Within r2SCAN, trigonal Ca$_{3}$STe$_{2}$ (space group P$\bar{3}$m1, trigonal) (remark: without LO-TO splitting) is found to have a highest phonon wavenumber at q = 0 (without LO–TO splitting) of 258 cm⁻¹.
Within PET-OMAD-S (machine-learned potential), orthorhombic Ta$_{3}$Cd (space group Cmmm, orthorhombic) (remark: without LO-TO splitting) is found to have a highest phonon wavenumber at q = 0 (without LO–TO splitting) of 168 cm⁻¹.
Within HSE06, orthorhombic NbVW (space group Imma, orthorhombic) is found to have a cell volume per atom of 16.1 Å³ per atom.
Within PBEsol, orthorhombic MgSiSb$_{2}$ (space group Pna2$_{1}$, orthorhombic) is found to have a calculated E$_{g}$ of 0.71 eV.
Within MS-B86bl, hexagonal AuInBi (space group P6$_{3}$mc, hexagonal) is found to have a calculated E$_{g}$ of 0.00 eV.
rhombohedral ZrNbC$_{2}$ (space group R$\bar{3}$m, rhombohedral) was studied in PET-OMat-S (machine-learned potential), where its formation energy per atom equals -0.75 eV/atom.
Within PET-MAD-S 1.6 (machine-learned potential), monoclinic Li$_{2}$CdSiSe$_{2}$STe (space group Cm, monoclinic) is found to have a transverse elastic wave velocity in the polycrystal of 2.048 km/s and an elastic Debye temperature θ$_{D}$ of 234.9 K.
Within optB88-vdW, Ga2B2N2SbAs (space group Cm) (remark: doubtful: it includes the strain energy of another functional's geometry) is found to have an energy relative to the composition-weighted average of GaBNSb and GaBNAs in their P3m1 forms of 20.29 meV/atom.
Within HSE06+BSE, PbHfO3 (space group R3m) (-1.5% biaxial strain in the (0001) plane) is found to have an index of refraction n at a wavelength of 589 nm accounting for electron-hole attraction of 2.571.
Within r2SCAN, B2NP (space group R3m) (+1.5% biaxial strain in the (0001) plane, other dimensions held) is found to have an avg. NN distance r$_{NN}$ of 1.698 Å, a distance from nitrogen to the closest atom in its first coordination shell of 1.533 Å and a longest N bond length in the first coordination shell of 1.784 Å.
tetragonal TiSi$_{4}$C$_{5}$ (space group I$\bar{4}$m2, tetragonal) was studied in PBEsol, where its cell volume per atom equals 10.8 Å³ per atom.
trigonal DyMn$_{2}$O$_{6}$ (space group P$\bar{3}$1m, trigonal) was studied in SevenNet-0 (machine-learned potential) (remark: not the ground state), where its incompressibility equals 138 GPa.
V6AlSb (space group Pm-3) was studied in r2SCAN, where its formation energy per atom equals -0.21 eV/atom.
orthorhombic HfNbMo$_{2}$C$_{4}$ (space group Cmmm, orthorhombic) was studied in PBEsol, where its electronic DOS in a window of about ±0.2 eV centered on the Fermi energy equals 0.402 states/eV per atom, its polycrystalline shear modulus in the Voigt-Reuss-Hill approximation equals 201.5 GPa, its E$_{VRH}$ equals 499.3 GPa, its Poisson's ratio ν$_{H}$ in the Hill approximation equals 0.239, its polycrystalline longitudinal elastic wave velocity v$_{l}$ equals 7.736 km/s and its transverse elastic wave velocity in the polycrystal equals 4.530 km/s.
Within PET-OMat-S (machine-learned potential), CrAu3 (space group Pm-3m) is found to have a polycrystalline longitudinal elastic wave velocity v$_{l}$ of 3.099 km/s, a transverse elastic wave velocity in the polycrystal of 1.204 km/s and an elastic Debye temperature θ$_{D}$ of 156.9 K.
hexagonal Ni$_{6}$InSn (space group P$\bar{6}$m2, hexagonal) was studied in HSE06, where its formation energy per atom equals -0.10 eV/atom.
MoPt (space group P21/m) was studied in r2SCAN (remark: doubtful), where its average Fermi velocity equals 4.370 10⁵ m/s.
Within MACE-MPA-0 (machine-learned potential), trigonal In$_{2}$Al$_{4}$P$_{3}$As$_{3}$ (space group P3m1, trigonal) is found to have a formation energy per atom of -0.42 eV/atom.
orthorhombic ErCoZn (space group Imma, orthorhombic) was studied in PBEsol, where its cell volume per atom equals 15.7 Å³ per atom.
tetragonal NaCaAsO$_{4}$ (space group I$\bar{4}$, tetragonal) was studied in HSE06, where its D$_{calc}$ equals 2.692 g/cm3, its avg. NN distance r$_{NN}$ equals 1.868 Å, its a-axis length equals 5.551 Å, its cell parameter along the c axis equals 8.085 Å and its mean distance between the calcium site and the 4 closest atoms equals 2.257 Å.
Within r2SCAN+rVV10, rhombohedral ordered AlP$_{0.2}$As$_{0.2}$Sb$_{0.6}$ (space group R3m, rhombohedral) is found to have a formation energy per atom of -0.35 eV/atom.
rhombohedral Ba$_{2}$NF (space group R$\bar{3}$m, rhombohedral) (+1.6% biaxial strain parallel to (0001)) was studied in r2SCAN (remark: without LO-TO splitting), where its highest phonon wavenumber at q = 0 (without LO–TO splitting) equals 375 cm⁻¹.
Within PBEsol, tetragonal CdSc$_{2}$Ag (space group P4/mmm, tetragonal) (using the CdY$_{2}$Ag cell parameters) is found to have an electronic DOS in a window of about ±0.2 eV centered on the Fermi energy of 1.086 states/eV per atom and an average Fermi velocity of 2.815 10⁵ m/s.
hexagonal TiPtAl (space group P6$_{3}$/mmc, hexagonal) (uniaxially strained by +2.4% along [11$\bar{2}$0]) was studied in PET-MAD-S 1.6 (machine-learned potential), where its cell volume per atom equals 15.3 Å³ per atom.
hexagonal KInO$_{2}$ (space group P6$_{3}$/mmc, hexagonal) was studied in PBEsol, where its signed birefringence (n$_{ε}$ − n$_{ω}$) equals -0.177.
Within r2SCAN, monoclinic Na$_{4}$IrO$_{4}$ (space group C2/m, monoclinic) is found to have a cell volume per atom of 14.1 Å³ per atom.
tetragonal YScSb (space group P4/nmm, tetragonal) was studied in HSEsol, where its incompressibility equals 80 GPa.
Within N12, cubic strontium silicofluoride (space group Fm$\bar{3}$m, cubic) is found to have a cell volume per atom of 16.9 Å³ per atom.
Within PBEsol+DMFT, Ti$_{2}$ZnN MAX phase is found to have a max. long-lived d moment (PM state) of 0.104 μB, a largest instantaneous d-shell moment m$_{inst}$ of 1.574 μB and an effective mass enhancement of 1.178.
Pd3Cu (space group P4/mmm) was studied in r2SCAN, where its cell volume per atom equals 14.1 Å³ per atom.
Within HSE06, monoclinic MoAu$_{2}$ (space group C2/c, monoclinic) is found to have an electronic DOS in a window of about ±0.2 eV centered on the Fermi energy of 0.541 states/eV per atom.
Within HISS, cubic Cu$_{3}$RhAl$_{4}$ (space group Im$\bar{3}$m, cubic) is found to have a cell volume per atom of 13.0 Å³ per atom.